First-principles data

Crystal, Symmetry, Case, Theory, Remark, Result
wurtzite AlN, -, "(Zn_Al–Zr_Al) defect complex, charge 0, atom: Zr with 4 N at 2.01 to 2.05 Å, part of the defect", HSE06 ΔSCF on r²SCAN geometries, "such values missed their lab check, which had only other elements", core-level Zr 3d binding-energy shift (relative to Zr on Al's site at charge +1) -0.66 eV
unpassivated Si(111) surface in the 2×2 adatom–rest-atom structure, -, "surface Si atom (bonded to 3 Si, and to Cl of the adsorbate; 1.2 Å below the adsorbate-free surface's top heavy atom) beside reacted MoO2Cl2 (split into ClMoO2 (on Si) and Cl (on Si)), surface coverage 0.65 nm⁻²", r²SCAN+rVV10, the real surface's full reconstruction is left out; other products may be lower, shortest bond length Si-Si 2.32 Å; longest bond length Si-Si 2.35 Å; bond length Si-Cl (to the adsorbate) 2.09 Å
zinc-blende InP, F-43m, "Nb on In's site, net spin 1 μB at charge +1 and 2 μB at charge 0", DD-r²SCAN, "such barriers missed their lab check, and real ones can be far lower", classical capture barrier from the configuration-coordinate curves (electron capture at charge +1) 0.96 eV; Marcus capture barrier (electron capture at charge +1) 0.90 eV; Marcus capture barrier (hole capture at charge 0) 0.42 eV
cuprite (Cu2O), -, "H_i center, spin magnetic moments of 0 and 1 μB in charge states +1 and 0, respectively, metastable in charge state +1", r2SCAN meta-GGA, "such barriers missed their lab check, and real ones can be far lower", Marcus capture barrier (electron capture at charge +1) 1.35 eV; classical capture barrier from the configuration-coordinate curves (hole capture at charge 0) 0.00 eV; Marcus capture barrier (hole capture at charge 0) 0.00 eV
vacancy on the Ga site near the interface of Al2SiO5 and GaN (0001), -, "6.1-Å depth in GaN relative to interface 1, (0001) (Ga-polar) GaN face adjoining Al2SiO5, bonded to 4 N atoms", HISS, one site in one model; a metastable level in HSE06; the defect moves or rebonds away from this site; a broken-symmetry spin state; the same calculation in HSE06 missed its lab check, transition level above valence band of GaN (+2/+1) 1.63 eV
the aqueous cleavage of the Ga-O bond of GaCl2(H2O)-OGa(OH)2(H2O) (a cluster model of Ga2O3) by HF2⁻, -, "3 further explicit waters, etchant at 1 mol/L, a path on which the metal first binds the new group", LC-ωPBE-D3(BJ)/SMD//B3LYP-D4, "this method missed its lab check; includes the metal's uptake of water; the metal may hold too few waters; forms with a further bridge, which can be much lower, were left out", "Gibbs energy of the reactant complex relative to the separated reactants (25 °C) -1.5 kJ/mol; Gibbs energy of the first transition state relative to the separated reactants (Ga-F forms, 25 °C) 24.5 kJ/mol; Gibbs energy of the first intermediate relative to the separated reactants (with the bond whole and a new group other than water on the metal, 25 °C) -5.0 kJ/mol; Gibbs energy of the second transition state relative to the separated reactants (Ga-F forms and H transfer, 25 °C) 7.1 kJ/mol; Gibbs energy of the second intermediate relative to the separated reactants (with the bond whole and a new group other than water on the metal, 25 °C) -11.4 kJ/mol; Gibbs energy of the third transition state relative to the separated reactants (Ga-O breaks, 25 °C) 19.1 kJ/mol"
gas-phase protolysis SiH(N(CH3)2)3 + HCOOH → SiH(N(CH3)2)2(OCHO) + HN(CH3)2, -, -, ωB97X-D3(BJ), -, reaction entropy at 298 K and 1 bar 10.2 J/(mol K); zero-point contribution to the reaction enthalpy 3.3 kJ/mol
rocksalt MgO, -, "Sc_Mg center, μ_tot(q = +1) = 0 μB, μ_tot(q = 0) = 1 μB", HISS, such values missed their lab check, emission width at 0 K (hole capture at charge 0) 0.77 eV
ferroelectric orthorhombic HfO2, -, "(Ti_Hf–O_i) defect complex, charge +1, spin 1/2, about C1 symmetry, nucleus: O with 1 Ti at 2.04 Å and 2 Hf at 2.04 to 2.17 Å, 2.43 Å from the atom with the most spin", DD-PBE0 on HSE06 geometries, this charge is never the stable one; the electron may be partly the host's own, isotropic ¹⁷O hyperfine coupling a -2.59 MHz; axial ¹⁷O hyperfine coupling b (A∥ = a + 2b) -5.20 MHz; net spin on the atom (in its Voronoi cell) 0.028 electrons
(101) surface of α-cristobalite SiO2 with 4.9 Q³ silanols/nm², -, "band of the antisymmetric deformation of CH3 bonded to In (4 modes per cell) at the reacting site after the step O-SiMe3* + InMe3 → O-InMe2* + SiMe4 (earlier: SiMe3(NMe2) binds at O-H and loses NMe2 as HNMe2), cell area 1.6 nm²", r²SCAN+rVV10, such values missed their lab check in r2SCAN+rVV10; the product may have lower forms, harmonic wavenumber (intensity-weighted mean) 1446 cm-1; harmonic wavenumber with D in place of H 1047 cm-1
product complex of the gas-phase abstraction Mo((CH3)3CN)2Cl2 + CH3 → Mo((CH3)3CN)2Cl + CH3Cl, -, spin multiplicity 2, ωB97M-V//ωB97X-D3(BJ), not checked against measurements, enthalpy at 298 K relative to the separated reactants 1.5 kJ/mol
reaction Ru(Me-amd)2(CO)2* → Ru(Me-amd)(CO)2* + Me-amd* on Ru(10-15) precovered with 11.8 H per nm², -, "1.69 nm² cell, Me-amd: N,N'-dimethylacetamidinate", harmonic transition-state theory on optB88-vdW//rev-vdW-DF2, "the same calculation in rev-vdW-DF2 missed its lab check on clean surfaces' barriers; an adsorbed state may be short-lived; the barrier may be far too high, as the path may not begin at the reactant's lowest pose; the saddle has no imaginary mode on a rigid slab; may be too fast, as any rise to the separated fragments isn't counted", log10 of the forward rate constant in s⁻¹ (200 °C) 7.8; log10 of the forward rate constant in s⁻¹ (300 °C) 8.8; log10 of the forward rate constant in s⁻¹ (400 °C) 9.5
reaction N2H4* + F* → NH2NH* + HF* on Rh(111) precovered with 9.9 F per nm², -, surface cell area 1.01 nm², optB88-vdW//rev-vdW-DF2, the same calculation in rev-vdW-DF2 missed its lab check on clean surfaces' barriers, activation barrier from the separately adsorbed reactants 0.64 eV
cubic Y2O3, -, "(H_i–H_i) defect complex, charge +1, spin 1/2, about C1 symmetry, nucleus: O with 4 Y at 2.26 to 2.33 Å and 1 H at 2.40 Å, 2.4 Å from the atom with the most spin", PBEsol on HSE06 geometries, this charge is never the stable one, isotropic ¹⁷O hyperfine coupling a -13.2 MHz; axial ¹⁷O hyperfine coupling b (A∥ = a + 2b) -12.2 MHz; quadrupole coupling eQVzz/h of ¹⁷O -1.30 MHz; net spin on the atom (in its Voronoi cell) 0.077 electrons
β-ZrF4(100) with one extra ZrF4 unit, -, "ligand transfer F* + AlCl(CH3)2 → Cl* + AlF(CH3)2, which hands Cl to the added Zr atom (originally bonded to 6 F; already with 1 Cl in place of as many F), 1.54 nm² surface cell", r²SCAN+rVV10, this method missed its lab check on barriers; a lower path may exist, activation barrier (from the adsorbed state) 0.95 eV; transition-state energy (relative to the separated reactants) -0.67 eV; reverse barrier (from the adsorbed products) 0.74 eV
bare (0001) surface of α-Al2O3, -, "F atom (bonded to C; one of 2 alike) of intact adsorbed CF2, surface coverage 0.73 nm⁻²", r²SCAN ΔSCF on r²SCAN+rVV10 geometries, "not checked against measurements; at best metastable, as a reacted form is lower", initial-state part of the F 1s shift (relative to F bonded to C in gaseous CF2) -0.13 eV